Calculated properties

Mg3O4Zn [Pmm2] was studied in r²SCAN, where its longest Mg bond length in the first coordination shell equals 2.110 angstrom.